| Crystal | System | Method | Remark | Ground-state IAO charge of C [e] |
|---|---|---|---|---|
| nitrided SiO2 layer on the basal faces of 4H-SiC | C atom (bonded to 4 Si at 1.79 to 1.86 Å; 2.7 Å from the defect's centre; 1.6 Å into the 4H-SiC from the interface at the Si face (0001) of 4H-SiC) at interstitial H (charge 0; spin moment 1 μB; 1.1 Å into the amorphous SiO2 from the interface at the Si face (0001) of 4H-SiC) in a stack | HSE06 | one small model of the interface | -1.09 |